Calculated properties

Crystal & Symmetry & System & Method & Remark & Result \\
\hline
Ge & Fd3̄m & ordered alloy with Mg on 1 of 16 Ge sites, Ge₁₅Mg (F4̄3m), uncharged cell, pure shear stress on (111) along [112̄], other stresses zero & r²SCAN & - & change in volume when sheared to 21% strain -0.9 %; change in volume when sheared to 24.5% strain -1.4 %; change in volume when sheared to 25.8% strain -1.5 %; change in volume when sheared to 28% strain -2.0 %; change in volume when sheared to 31.5% strain -2.9 % \\
cubic Mo & Im3̄m & compressive loading in the [111] direction, uniaxial stress state & r²SCAN & past the first instability in r2SCAN & volumetric strain (expansion positive) under 24% compressive strain -7.0 %; volumetric strain (expansion positive) under 26% compressive strain -7.2 %; volumetric strain (expansion positive) under 28% compressive strain -6.4 %; volumetric strain (expansion positive) under 30% compressive strain -5.8 % \\
cubic Si & Fd3̄m & (100) equi-biaxial tensile straining with free Poisson relaxation perpendicular to the plane & r²SCAN & - & change in volume when biaxially strained by 12% 12.6 %; change in volume when biaxially strained by 14% 13.6 %; change in volume when biaxially strained by 16% 13.5 %; change in volume when biaxially strained by 18% 11.9 %; change in volume when biaxially strained by 18.5% 11.1 %; change in volume when biaxially strained by 19% 10.3 % \\
MoSi2 & I4/mmm & C11b structure, in shear on (110) along [1-11], other stresses relaxed & r²SCAN & - & change in volume when sheared to 21% strain 2.5 %; change in volume when sheared to 24.5% strain 3.3 %; change in volume when sheared to 28% strain 4.2 %; change in volume when sheared to 31.5% strain 5.2 % \\
hexagonal ZnO & P6₃mc & WZ, (101̄0)[0001] shear loading, other σij = 0 & r²SCAN & - & change in volume when sheared to 21% strain -2.0 %; change in volume when sheared to 24.5% strain -2.7 %; change in volume when sheared to 28% strain -3.6 % \\
hexagonal GaN & P6₃mc & WZ, hydrostatic tensile loading & r²SCAN & - & relative volume change at 0.8% mean linear strain 2.4 %; relative volume change at 2% mean linear strain 6.1 %; relative volume change at 4% mean linear strain 12.5 %; relative volume change at 6% mean linear strain 19.1 %; relative volume change at 8% mean linear strain 26.0 %; relative volume change at 10% mean linear strain 33.1 % \\
rhombohedral Al₂O₃ & R3̄c & corundum lattice, sheared along [11̄00] on the (112̄0) plane, remaining stresses kept at zero & r²SCAN & - & change in volume when sheared to 1.4% strain 0.0 %; change in volume when sheared to 3.5% strain 0.1 %; change in volume when sheared to 7% strain 0.2 %; change in volume when sheared to 10.5% strain 0.5 %; change in volume when sheared to 14% strain 1.0 % \\
InP & F-43m & in shear on (111) along [-1-12], other stresses relaxed & r²SCAN & past the first instability in r2SCAN & change in volume when sheared to 31.5% strain -1.7 %; change in volume when sheared to 35% strain -1.9 %; change in volume when sheared to 36.8% strain -2.1 %; change in volume when sheared to 38.5% strain -2.2 % \\
SiO2 & P3121 & α-quartz structure, in biaxial tension in (11-20), equal strains in the plane, free along its normal & r²SCAN & - & change in volume when biaxially strained by 16% 20.6 %; change in volume when biaxially strained by 18% 22.1 %; change in volume when biaxially strained by 20% 23.4 %; change in volume when biaxially strained by 22% 24.6 %; change in volume when biaxially strained by 24% 25.8 % \\
cubic TiN & Fm3̄m & shear plane (110), shear direction [11̄0], remaining stresses zero & r²SCAN & - & change in volume when sheared to 1.4% strain 0.0 %; change in volume when sheared to 3.5% strain 0.2 %; change in volume when sheared to 7% strain 0.8 %; change in volume when sheared to 10.5% strain 1.7 % \\
tetragonal WSi₂ & I4/mmm & C11b crystal, shear plane (110), shear direction [11̄1], cell otherwise free to relax & r²SCAN & - & change in volume when sheared to 21% strain 2.7 %; change in volume when sheared to 24.5% strain 3.6 %; change in volume when sheared to 28% strain 4.5 % \\
rhombohedral LiTaO₃ & R3c & LiNbO₃-type, uniaxial tension along [0001], other stress components relaxed & r²SCAN & - & relative change in volume ΔV/V0 under 1% tensile strain 0.4 %; relative change in volume ΔV/V0 under 2.5% tensile strain 1.1 %; relative change in volume ΔV/V0 under 5% tensile strain 2.3 %; relative change in volume ΔV/V0 under 7.5% tensile strain 3.6 %; relative change in volume ΔV/V0 under 10% tensile strain 4.9 %; relative change in volume ΔV/V0 under 12.5% tensile strain 6.6 % \\
hexagonal AlN & P6₃mc & wurtzite phase, under uniaxial compressive stress in the [21̄1̄0] direction & r²SCAN & past the first instability in r2SCAN & volumetric strain (expansion positive) under 28% compressive strain -21.6 %; volumetric strain (expansion positive) under 29% compressive strain -21.7 %; volumetric strain (expansion positive) under 29.5% compressive strain -21.3 %; volumetric strain (expansion positive) under 30% compressive strain -20.4 % \\
TaN & P-6m2 & WC-type structure, under a constant hydrostatic tension of 2 GPa, in tension along [2-1-10], other stresses relaxed, stress and strain counted from the hydrostatic state & r²SCAN & - & relative change in volume ΔV/V0 under 1% tensile strain 0.6 %; relative change in volume ΔV/V0 under 2.5% tensile strain 1.5 %; relative change in volume ΔV/V0 under 5% tensile strain 3.1 %; relative change in volume ΔV/V0 under 7.5% tensile strain 4.6 %; relative change in volume ΔV/V0 under 10% tensile strain 6.1 %; relative change in volume ΔV/V0 under 12.5% tensile strain 7.6 % \\
tetragonal BaTiO₃ & P4mm & tetragonal perovskite structure, in shear on (010) along [100], other stresses relaxed & r²SCAN & in r2SCAN the structure is unstable, or nearly so, even before it's strained & change in volume when sheared to 21% strain 2.7 %; change in volume when sheared to 22.8% strain 4.7 % \\
cubic NiAl & Pm3̄m & shear plane (112), shear direction [1̄1̄1], remaining stresses zero & r²SCAN & - & change in volume when sheared to 42% strain 1.8 %; change in volume when sheared to 45.5% strain 2.0 %; change in volume when sheared to 49% strain 2.2 %; change in volume when sheared to 52.5% strain 2.4 % \\
monoclinic Ga₂O₃ & C2/m & β-gallia-type structure, axes b < c < a, β = 104°, in hydrostatic tension & r²SCAN & past the first instability in r2SCAN & relative volume change at 4% mean linear strain 12.5 %; relative volume change at 4.5% mean linear strain 14.1 %; relative volume change at 4.8% mean linear strain 14.9 % \\
cubic C & Fd3̄m & stretched along [100], otherwise unconstrained & r²SCAN & - & relative change in volume ΔV/V0 under 15% tensile strain 14.3 %; relative change in volume ΔV/V0 under 17.5% tensile strain 17.1 %; relative change in volume ΔV/V0 under 20% tensile strain 20.3 %; relative change in volume ΔV/V0 under 22.5% tensile strain 23.5 %; relative change in volume ΔV/V0 under 25% tensile strain 26.7 %; relative change in volume ΔV/V0 under 27.5% tensile strain 30.2 % \\
orthorhombic TiSi₂ & Fddd & C54 phase, b < a < c, uniaxial tension along [011], all other stress components relaxed & r²SCAN & past the first instability in r2SCAN & relative change in volume ΔV/V0 under 12.5% tensile strain 7.8 %; relative change in volume ΔV/V0 under 15% tensile strain 9.2 %; relative change in volume ΔV/V0 under 17.5% tensile strain 10.5 %; relative change in volume ΔV/V0 under 20% tensile strain 11.6 % \\
cubic Ir & Fm3̄m & (111) equi-biaxial tensile straining with free Poisson relaxation perpendicular to the plane & r²SCAN & - & change in volume when biaxially strained by 0.8% 1.2 %; change in volume when biaxially strained by 2% 3.0 %; change in volume when biaxially strained by 4% 6.0 %; change in volume when biaxially strained by 6% 9.0 % \\
hexagonal Si₃N₄ & P6₃/m & β-Si₃N₄-type phase, tensile loading in the [0001] direction, all other stresses zero & r²SCAN & - & relative change in volume ΔV/V0 under 15% tensile strain 8.4 %; relative change in volume ΔV/V0 under 17.5% tensile strain 9.5 %; relative change in volume ΔV/V0 under 20% tensile strain 10.2 %; relative change in volume ΔV/V0 under 22.5% tensile strain 10.6 %; relative change in volume ΔV/V0 under 25% tensile strain 10.5 %; relative change in volume ΔV/V0 under 26.2% tensile strain 9.6 % \\
cubic Ta & Im3̄m & uniaxial tension along [111] superimposed on a constant hydrostatic pressure of 4 GPa, other stress components relaxed, stress and strain relative to the hydrostatic state & r²SCAN & - & relative change in volume ΔV/V0 under 1% tensile strain 0.3 %; relative change in volume ΔV/V0 under 2.5% tensile strain 0.9 %; relative change in volume ΔV/V0 under 5% tensile strain 1.7 %; relative change in volume ΔV/V0 under 7.5% tensile strain 2.4 %; relative change in volume ΔV/V0 under 8.8% tensile strain 2.5 % \\
cubic RuAl & Pm3̄m & shear plane (110), shear direction [001], remaining stresses zero & r²SCAN & run without spin, though a magnetic state lies lower at the highest stress; past the first instability in r2SCAN & change in volume when sheared to 21% strain 2.6 %; change in volume when sheared to 24.5% strain 3.4 %; change in volume when sheared to 28% strain 4.2 % \\
hexagonal ZrB₂ & P6/mmm & AlB₂ structure, sheared on the (0001) plane in the [11̄00] direction, all other stresses zero & r²SCAN & - & change in volume when sheared to 1.4% strain 0.0 %; change in volume when sheared to 3.5% strain 0.1 %; change in volume when sheared to 7% strain 0.6 %; change in volume when sheared to 10.5% strain 1.2 %; change in volume when sheared to 14% strain 2.2 %; change in volume when sheared to 17.5% strain 3.3 % \\